V<sub>2</sub>RhC [P6<sub>3</sub>/mmc], neutral Rh<sub>V</sub>, 32-atom simulation cell / r²SCAN / density of states within about 0.4 eV of the Fermi level: 0.696 states/eV per atom
La<sub>2</sub>Cu<sub>3</sub>Ga [Fmmm], Pd<sub>Cu</sub> (site 2 of 2), 8.33% Pd-doped / r2SCAN+D3(BJ)-ATM / density of states within about 0.4 eV of the Fermi level: 0.739 states/eV per atom
MgPd<sub>2</sub>Ag [P4/mmm] / TASK / density of states within about 0.4 eV of the Fermi level: 0.268 states/eV per atom
Fe4Rh4Ni5 [P-1], neutral Rh vacancy, 26-atom cell / BLYP / density of states within about 0.4 eV of the Fermi level: 1.107 states/eV per atom / spin polarisation near the Fermi level: -23.57 % / net spin moment of the cell: 32.22 μB / largest spin moment on one atom: 2.892 μB
Ba8Cu3Au3Zn2 [Fmm2] / HSE / density of states within about 0.4 eV of the Fermi level: 0.626 states/eV per atom / energy of mixing from Ba4Au3Zn and Ba4Cu3Zn in the Pmm2 structure: -5.518 meV/atom
Ti3SnC [Cmcm], neutral He interstitial, 30-atom cell / HSE / density of states within about 0.4 eV of the Fermi level: 0.443 states/eV per atom
ZrTi<sub>2</sub>WC<sub>4</sub> [C2/m] / GGA-PBEsol / density of states within about 0.4 eV of the Fermi level: 0.309 states/eV per atom / shear modulus (Hill average): 203.7 GPa / Young's modulus (Hill average): 494.0 GPa / Poisson's ratio (Hill average): 0.213 / longitudinal speed of sound in a polycrystal: 8.250 km/s / transverse speed of sound in a polycrystal: 4.983 km/s
AuSb<sub>2</sub>S<sub>2</sub> [P-1] / HSE12s / density of states within about 0.4 eV of the Fermi level: 0.186 states/eV per atom
Y4Pt6ZnPdCd4 [Cm] / GGA-PBEsol / density of states within about 0.4 eV of the Fermi level: 0.436 states/eV per atom / energy of mixing from Y2Pt3PdCd2 and Y2Pt3ZnCd2 in the P3m1 structure: -2.098 meV/atom
Ta<sub>2</sub>Ni<sub>5</sub> [C2/c], neutral Ta<sub>i</sub>, 28-atom simulation cell / HISS / density of states within about 0.4 eV of the Fermi level: 0.405 states/eV per atom
Mg5IrPd4 [P4/mmm] / SOGGA / density of states within about 0.4 eV of the Fermi level: 0.331 states/eV per atom
TiNbAl<sub>2</sub> [I-4m2] / r²SCAN / density of states within about 0.4 eV of the Fermi level: 0.605 states/eV per atom
WCrFeAl [F-43m], Ge substituting for Al, 1 in 8 / BEEF-vdW / density of states within about 0.4 eV of the Fermi level: 0.934 states/eV per atom / spin polarisation near the Fermi level: -45.19 % / net spin moment of the cell: 6.727 μB / largest spin moment on one atom: 0.732 μB
In<sub>2</sub>AlN<sub>2</sub>As [P3m1], S<sub>As</sub>, 1 out of 4 / MGGAC / density of states within about 0.4 eV of the Fermi level: 0.064 states/eV per atom
La<sub>3</sub>RhAg<sub>2</sub>In<sub>3</sub> [P31m], neutral V<sub>La</sub>, 27-atom simulation cell / HSE03 / density of states within about 0.4 eV of the Fermi level: 0.731 states/eV per atom
W2RuAl5 [P4/mmm] / DFT-LDA / density of states within about 0.4 eV of the Fermi level: 0.605 states/eV per atom